Computed values

Pb4S2SeTe [P3m1, #156] was studied in DFT (PBEsol), where its formation energy equals -0.33 eV per atom.